DFT-r2SCAN run on quaternary Heusler CoFeMnGe finished: reflectivity at 450 nm = 57 %, reflectivity at 550 nm = 46 %, reflectivity at 633 nm = 45 %, reflectivity at 650 nm = 45 %
r2SCAN shifted to the HSE06 gap run on monoclinic Ir2VNbGe2 (Pm) finished: RI at 589 nm (31° from the c axis) = 6.26, n(589 nm) at 12° from the a axis = 6.36, refractive index along the b axis at 589 nm = 6.48